Simulation summary

Within rev-vdW-DF2, cyclo-CCHCH2CH(O)CHCH adsorbed on Ru(10-15) is found to have a net Bader charge on the adsorbate of -1.11 e, a work function change on adsorption (one adsorbate per 1.35 nm²) of -0.52 eV and a highest harmonic wavenumber of the adsorbate of 2973 cm-1. AlCl3 adsorbed on amorphous SiO2 with 4.1 Si-CH3 per nm² (coverage 0.69 per nm², intact) was studied in r2SCAN+rVV10 (remark: one small patch, and a learned potential made the glass), where its net Bader charge on the adsorbate equals 0.00 e and its vacuum level shift on adsorption equals 1.04 eV. cyclo[C(CCH)CCHCHCHCH] adsorbed on Mo(110) precovered with 10.7 O per nm² (1.12 nm² cell) was studied in rev-vdW-DF2 (remark: the layer rearranges into a higher form than its reference, and a lower one may exist; the layer has a lower arrangement that the search missed), where its net Bader charge on the adsorbate equals -1.21 e, its work function change on adsorption equals -0.72 eV and its highest harmonic wavenumber of the adsorbate equals 3153 cm-1.